Computed values

Calculations on the reaction [CHO2]* + Ru(tmm)(CO)3 → [CHO2]Ru(tmm)(CO)2* + CO (Ru(tmm)(CO)3 = tricarbonyl(trimethylenemethane)ruthenium) at a full inhibitor layer of HCOOH (bound by HCOOH → CHO2* + ½ H2; 7.6 per nm²) on bare Ru(0001) (1.57 nm² cell) with r²SCAN+rVV10 (remark: an unconfirmed saddle) yield a Bader charge of the reacting O atom at the transition state of -1.23 e, a Bader charge of the reacting Ru atom at the transition state of 0.90 e and a Bader charge of the reacting C atom at the transition state of 1.17 e.

With ωB97M(2)//PBE0-D3(BJ), we obtain for the gas-phase reaction NbI → Nb + I (remark: not checked against measurements; spin-orbit coupling is treated only roughly) a bond dissociation enthalpy at 298 K of 308.0 kJ/mol.

With ωB97M-V/SMD//B3LYP-D4, we obtain for H3O⁺-assisted hydrolysis of the Ti–N bond of Ti(OH)3-NHTi(OH)3 (a model cluster for the oxidized titanium nitride surface) in water (hydrolytic pathway, 1 M etchant, 3 added explicit waters) (remark: this method missed its lab check; the change with temperature is unreliable; the metal has fewer neighbors than in many solids, so may react far more easily than its film; the metal may hold too few waters; ωB97M-V's barriers on metals are below measured ones; forms with a further bridge, which can be much lower, were left out) a Gibbs energy barrier at 80 °C (largest rise from the reactants or any minimum reached first) of 22.4 kJ/mol, a log10 of the Eyring rate per bond in s⁻¹ (80 °C, 1 mol/L of etchant) of 9.6, a Gibbs energy barrier at 160 °C (largest rise from the reactants or any minimum reached first) of 19.7 kJ/mol and a log10 of the Eyring rate per bond in s⁻¹ (160 °C, 1 mol/L of etchant) of 10.6.

Calculations on the reaction O-H* + Ru(EtCp)2 → O-Ru(EtCp)* + EtCpH (Ru(EtCp)2 = bis(ethylcyclopentadienyl)ruthenium) at a full inhibitor layer of aniline (bound by aniline + OH* → C6H6N* + H2O; 4.2 per nm²), less one molecule per cell, on amorphous HfO2 surface bearing 6.7 OH groups per nm² (1.19 nm² surface unit cell, gas-phase pressure of 10 Pa) with transition-state theory on optB88-vdW//r²SCAN+rVV10 (remark: not checked against measurements; one patch of a glass that a learned potential made; with estimated vibrations) yield a Arrhenius activation energy of desorption of the gaseous product (250 °C) of 0.82 eV and a log10 of the rate constant of desorption of the gaseous product in s⁻¹ (250 °C) of 10.8.

With ωB97M-V//ωB97X-D3(BJ), we obtain for the gas-phase EI fragmentation pathway GaOCl + e⁻ → GaCl + O⁺ + 2e⁻ (remark: not checked against measurements) a thermochemical threshold energy at 0 K of 16.67 eV.

With r²SCAN+rVV10 on rev-vdW-DF2 geometries, we obtain for isolated Ni atom on substrate-free 1H-TaS2 single layer with a through-thickness S divacancy, one S atom missing from each face at the same lateral site (remark: not checked against measurements; noisy, as this method makes the sheet falsely magnetic) a barrier to pass through the sheet from where it lands of 0.81 eV.

With rev-vdW-DF2, we obtain for decomposition of surface-bound cyclo[CH(SiI2)CHCHCHCH] to surface cyclopentadienyl and surface SiI2 on NiSi2(111) terminated by Si (remark: a reactant or product has no intact minimum) a Si-C distance in the transition state (breaking bond) of 2.38 Å, a magnitude of the transition state's imaginary frequency (rigid slab) of 223 cm-1, a net Bader charge on the adsorbate in the transition state of -1.53 e and a zero-point correction to the forward barrier of -0.07 eV.

With PBE0-D3(BJ)//ωB97X-D3(BJ), we obtain for the gas-phase ion-pair formation e⁻ + n-C3F7OCF=CF2 → CF3CF2CFOCFCF2⁺ + F⁻ + e⁻ (parent molecule: perfluoro(propyl vinyl ether)) (remark: not checked against measurements) a thermochemical threshold energy at 0 K of 9.77 eV.

With LAK on r²SCAN geometries, we obtain for a Zn atom (bonded to 4 O; 2.40 Å from the defect) at interstitial H (charge -1; as a hydroxyl; nearest metals Zn at 2.4 Å, Ga at 2.4 Å, Ga at 2.5 Å, In at 2.7 Å and Zn at 2.7 Å) in amorphous InGaZnO4 cooled from the melt at 270 K/ps (remark: such values missed their lab check; a learned potential made the glass; the structure isn't a minimum in HSE06; it may ionize in a larger cell; metals trap two of the electrons, and in HSE06 such forms are almost never as stable as charge +1) a quadrupole coupling C_Q of ⁶⁷Zn of -15.0 MHz.

Calculations on a surface O atom (bonded to 2 Ti, and to Mo of the adsorbate; 0.2 Å above the adsorbate-free surface's top heavy atom) beside the adsorbed product of the step MoO2Cl2 → MoO2Cl* + Cl* on bare, unpassivated (101) surface of the anatase polymorph of TiO2 (coverage 0.86 × 10¹⁴ cm⁻²) with PBEsol ΔSCF on r²SCAN+rVV10 geometries (remark: its lab check passed, but had no case like this; the product may have lower forms) yield a core-level O 1s binding energy (from the vacuum level of the adsorbate-free surface, calibrated to one measured line) of 536.74 eV and a core-level O 1s binding-energy shift (relative to the substrate's own line) of 1.07 eV.

With LAK on r²SCAN geometries, we obtain for a Zn atom (neighbours O at 1.90, 1.92 and 1.94 Å; nearest metal Zn at 2.91 Å; 2.16 Å from the defect) at an O vacancy (charge +1; the missing O was bonded to 1 In, 1 Ga and 1 Zn; nearest metals In at 1.9 Å, Zn at 2.2 Å, Ga at 2.8 Å, Zn at 3.1 Å and Zn at 3.3 Å) in amorphous indium gallium zinc oxide with an atomic ratio of In:Ga:Zn = 1:1:4 (remark: a learned potential made the glass; it may ionize in a larger cell; this form is never the stable one in HSE06) a net s spin on the atom (in its PAW sphere) of 0.006 electrons, a net p spin on the atom (in its PAW sphere) of 0.004 electrons and a net d spin on the atom (in its PAW sphere) of 0.007 electrons.

Calculations on Cu on Si's site in α-quartz SiO2 [P3221] (charge -1, spin 1, about C2 symmetry, nucleus: Cu with 4 O at 1.81 to 1.82 Å, part of the defect and with the most spin) with HSE06 (remark: not checked against measurements) yield a quadrupole coupling eQVzz/h of ⁶³Cu of -62.3 MHz and a field-gradient asymmetry η of 0.57.

With LC-ωPBE-D3(BJ)/SMD//B3LYP-D4, we obtain for HF-mediated Si–N bond scission in the SiCN model cluster Si(NH2)3-NHCH3 in water (microsolvated by 3 extra waters, 1 mol/L etchant, associative route) (remark: this method missed its lab check) a Gibbs energy of the reactant complex relative to the separated reactants (25 °C) of -18.4 kJ/mol, a Gibbs energy of the first transition state relative to the separated reactants (Si-F forms, 25 °C) of -0.3 kJ/mol, a Gibbs energy of the intermediate relative to the separated reactants (adduct, 25 °C) of -56.9 kJ/mol, a Gibbs energy of the second transition state relative to the separated reactants (Si-N breaks, 25 °C) of -25.6 kJ/mol and a Gibbs energy of the product complex relative to the separated reactants (25 °C) of -96.6 kJ/mol.

With rev-vdW-DF2//r²SCAN+rVV10, we obtain for the reaction Mo(CO)6 → Mo(CO)6* (between the inhibitors) at a full inhibitor layer of 2,2,6,6-tetramethyl-3,5-heptanedione (enol) (bound by Hthd → C11H19O2* + ½ H2; 1.3 per nm²) on clean W(110) surface (1.48 nm² periodic slab model) (remark: not checked against measurements; its electronic state is in doubt; the top may be a constrained point on the way into the layer) an activation barrier (from the adsorbed state) of 1.36 eV.

With PBE0-D3(BJ)//ωB97X-D3(BJ), we obtain for the reactant complex of the gas-phase reaction Si(CH3)3(N(CH3)2) + Si(NH2)(OSiH3)3 → Si(CH3)3(NH2) + Si(OSiH3)3(N(CH3)2) (singlet; second reactant: a molecular model of an amino group on oxide; surface modeled: silicon oxynitride) (remark: not checked against measurements) an enthalpy at 298 K relative to the separated reactants of -34.4 kJ/mol.

Calculations on a 4-atom Cu cluster on bare bixbyite In2O3(111) (before reaction with the surface) with rev-vdW-DF2 (remark: the same calculation in r2SCAN+rVV10 missed its lab check) yield an energy of the heaped or upright form less the flat-lying form of -0.33 eV.